Simulation summary

Within r2SCAN+D3(BJ), Br substituting for O (3-fold site) in orthorhombic CuGeO3 [Pmma] (1 in 18) (remark: not the ground state) is found to have a net spin magnetic moment per cell of 5 Bohr magnetons and a highest spin moment of any atom of 0.710 Bohr magnetons.